rev-vdW-DF2 run on α-cristobalite SiO2(101) with 4.9 single silanols per nm², band of the umbrella of CH3 bonded to Hf (one mode per cell) at the reacting site after the step O-H* + HfCp2Me2 → O-Hf(C5H5)2Me* + CH4, 1.6 nm² cell (remark: such values missed their lab check in r2SCAN+rVV10; the product may have lower forms) finished: harmonic wavenumber = 1123 cm-1